{"compound": "La2NiPdO6", "space_group": "P21/c, monoclinic", "method": "r2SCAN+U", "La 5d orbital occupancy per atom": 1.1, "centre of gravity of the occupied La 5d states with respect to the top of the valence band [eV]": -2.90, "La 4f orbital occupancy per atom": 0.2, "centre of gravity of the occupied La 4f states with respect to the top of the valence band [eV]": -1.94, "Ni 3d orbital occupancy per atom": 8.1, "centre of gravity of the occupied Ni 3d states with respect to the top of the valence band [eV]": -2.89}
{"compound": "Sr2Ni3ZnGe4", "space_group": "P-4m2, tetragonal", "method": "r2SCAN", "Ge 4p orbital occupancy per atom": 3.4, "centroid of the occupied Ge 4p PDOS (EF = 0) [eV]": -2.86}
{"compound": "La2Co4Ge3Sb", "space_group": "P4mm, tetragonal", "method": "r2SCAN", "Ge 4s orbital occupancy per atom": 1.4, "centroid of the occupied Ge 4s PDOS (EF = 0) [eV]": -9.07, "Ge 4p orbital occupancy per atom": 3.0, "centroid of the occupied Ge 4p PDOS (EF = 0) [eV]": -3.24, "Sb 5s orbital occupancy per atom": 1.5, "centroid of the occupied Sb 5s PDOS (EF = 0) [eV]": -10.26}
{"compound": "Ti5InBi2", "space_group": "I4/mcm, tetragonal", "method": "r2SCAN", "Ti 3d orbital occupancy per atom": 3.0, "centroid of the occupied Ti 3d PDOS (EF = 0) [eV]": -1.33, "In 5s orbital occupancy per atom": 1.1, "centroid of the occupied In 5s PDOS (EF = 0) [eV]": -6.45, "In 5p orbital occupancy per atom": 2.7, "centroid of the occupied In 5p PDOS (EF = 0) [eV]": -2.82}